DFT results

orthorhombic NiSi [Pnma, #62], Ca-on-Ni substitution
functional: DFT (r2SCAN)
remark: not checked against measurements
solution energy (against bulk Ca and bulk Ni): 4.30 eV

excess W atom in non-crystalline GeS2, for q = 0, averaged over cells with only the lowest-energy site of each counted
functional: HSE06 on r²SCAN geometries
remark: not checked against measurements; a learned potential made the glass; the guest binds to a flaw of the glass in some cells
solution energy (against a free W atom): -8.48 eV

tetragonal RuO2 [P4_2/mnm, #136], V_Ru–F complex, V_Ru-trapped F, 2 Ru/2 O coordination, host O relaxed away from lattice sites, V_Ru formation counted, referenced to F2(g) and pure Ru
functional: r²SCAN+rVV10 on rescaled r²SCAN geometries
remark: not checked against measurements; run without spin, though r2SCAN would give the crystal moments
solution energy (without zero-point energy): 3.42 eV
solution energy (with zero-point energy from r2SCAN): 3.45 eV

WN [Pm-3m], S trapped at a vacancy of W, S next to 3 W and 3 N, host N displaced off the lattice sites, including the vacancy's formation, S taken from S2 gas, removed W referred to the pure element
functional: RPBE on rescaled r²SCAN geometries
remark: not checked against measurements
solution energy (without zero-point energy): 2.94 eV
solution energy (with zero-point energy from r2SCAN): 2.99 eV

tetragonal Ru2Al3 [I4/mmm, #139], Cr-on-Al substitution, energetically preferred site among the inequivalent ones
functional: DFT (r2SCAN)
remark: not checked against measurements
solution energy (against bulk Cr and bulk Al): 1.55 eV

cubic NiSi2 [Fm-3m, #225], Ge-on-Si substitution, rich limits from the elemental reference phases or the onset of spontaneous vacancy formation, neglecting secondary compound phases
functional: PBEsol on r²SCAN geometries
remark: not checked against measurements
solution energy (Ni-rich, Ge from bulk Ge): -0.19 eV
solution energy (Si-rich, Ge from bulk Ge): 0.49 eV

hexagonal WC [P-6m2, #187], Ca-on-W substitution, rich limits from the elemental reference phases or the onset of spontaneous vacancy formation, neglecting secondary compound phases
functional: RPBE on r²SCAN geometries
remark: not checked against measurements; may not be converged with the cell's size
solution energy (W-rich, Ca from bulk Ca): 5.80 eV
solution energy (C-rich, Ca from bulk Ca): 5.39 eV

hexagonal VN [P-6m2, #187], Ti-on-vanadium substitution, rich limits from the elemental reference phases or the onset of spontaneous vacancy formation, neglecting secondary compound phases
functional: optB86b-vdW on r²SCAN geometries
remark: not checked against measurements
solution energy (V-rich, Ti from bulk Ti): -0.27 eV
solution energy (N-rich, Ti from bulk Ti): -3.01 eV

excess Ru atom in non-crystalline CaMgSi2O6, total charge +4, EF halfway between the band edges, sample mean over cells with the metal at each cell's lowest-energy site
functional: r²SCAN+rVV10 on r²SCAN geometries
remark: not checked against measurements; a learned potential made the glass
solution energy (against bulk Ru): 5.90 eV
solution energy (against a free Ru atom): -0.77 eV

cubic RhAl [Pm-3m, #221], Sn-on-Rh substitution
functional: optB86b-vdW on r²SCAN geometries
remark: not checked against measurements; may not be converged with the cell's size
solution energy (against bulk Sn and bulk Rh): 4.84 eV

cubic Mo [Im-3m, #229], interstitial I atom, preferred site, I adjacent to 9 Mo, host Mo shifted off lattice positions, I from HI with H2 evolution
functional: DFT (r2SCAN)
remark: not checked against measurements; the small cell strains the interstitial, raising its energy
solution energy (without zero-point energy): 11.09 eV
solution energy (with zero-point energy): 11.12 eV

cubic Ni [Fm-3m, #225], interstitial P atom, ferromagnetic state, energetically preferred site, 6-fold Ni-coordinated P, PH3 as P source and H2 as by-product
functional: r²SCAN on rescaled RPBE geometries
remark: not checked against measurements; this functional tends to overestimate metals' moments
solution energy (without zero-point energy): 1.81 eV
solution energy (with zero-point energy from RPBE): 1.65 eV

hexagonal TiB2 [P6/mmm, #191], interstitial Re atom
functional: PBEsol on r²SCAN geometries
remark: not checked against measurements; may not be converged with the cell's size; it pushes an atom of B off its site
solution energy (against bulk Re): 12.99 eV

CoAl [Pm-3m], interstitial He, most stable site, He next to 2 Co, He taken from He gas
functional: DFT (r2SCAN)
remark: not checked against measurements; run without spin, though r2SCAN would give the crystal moments
solution energy (without zero-point energy): 5.89 eV
solution energy (with zero-point energy): 5.99 eV

hexagonal Pd2Si [P-62m, #189], K-on-Pd substitution, energetically preferred site among the inequivalent ones
functional: DFT (r2SCAN)
remark: not checked against measurements
solution energy (against bulk K and bulk Pd): 2.51 eV

TaSi2 [P6222], interstitial O, most stable site, O next to 2 Si, O taken from O2 gas
functional: DFT (r2SCAN)
remark: not checked against measurements
solution energy (without zero-point energy): -0.08 eV
solution energy (with zero-point energy): -0.04 eV

hexagonal NbSi2 [P6_222, #180], V_Si–P complex, P coordinated by 5 Nb and 7 Si, vacancy formation energy included, P referenced to P2 gas and removed Si to elemental Si
functional: RPBE on rescaled r²SCAN geometries
remark: not checked against measurements
solution energy (without zero-point energy): -0.70 eV
solution energy (with zero-point energy from r2SCAN): -0.67 eV

cubic RuTi [Pm-3m, #221], V_Ti–N complex, N with 1 Ru and 4 Ti neighbors, one Ru having left its site to become an antisite on the Ti sublattice, including vacancy formation, N from NH3 with H2 as by-product, Ti chemical potential from pure Ti
functional: PBEsol on rescaled r²SCAN geometries
remark: not checked against measurements
solution energy (without zero-point energy): 4.04 eV
solution energy (with zero-point energy from r2SCAN): 3.64 eV

cubic NbC [Fm-3m, #225], interstitial Li atom
functional: PBEsol on r²SCAN geometries
remark: not checked against measurements; the ideal crystal is unstable in this method
solution energy (against bulk Li): 3.89 eV

Ni3Si [Pm-3m], Co on Si's site, rich limits set by the pure elements or spontaneous vacancies, ignoring other compounds
functional: DFT (r2SCAN)
remark: not checked against measurements
solution energy (Ni-rich, Co from bulk Co): 0.54 eV
solution energy (Si-rich, Co from bulk Co): 2.28 eV

orthorhombic RhSi [Pnma, #62], interstitial Ir atom
functional: optB86b-vdW on r²SCAN geometries
remark: not checked against measurements; it pushes an atom of Rh off its site
solution energy (against bulk Ir): 2.77 eV

hexagonal Ti2AlC [P6_3/mmc, #194], Au-on-Ti substitution
functional: PBEsol on r²SCAN geometries
remark: not checked against measurements
solution energy (against bulk Au and bulk Ti): 3.09 eV

excess Ir atom in non-crystalline Y2O3, for q = 0, averaged over cells with only the lowest-energy site of each counted
functional: r²SCAN+rVV10 on r²SCAN geometries
remark: not checked against measurements; a learned potential made the glass
solution energy (against bulk Ir): 2.61 eV
solution energy (against a free Ir atom): -4.97 eV

orthorhombic TiSi [Pnma, #62], V_Ti–S complex, S surrounded by 1 Si and 4 Ti, Si shifted off lattice sites, counting vacancy formation, S2 gas as S source, removed Ti relative to pure Ti
functional: PBEsol on rescaled r²SCAN geometries
remark: not checked against measurements
solution energy (without zero-point energy): 2.22 eV
solution energy (with zero-point energy from r2SCAN): 2.25 eV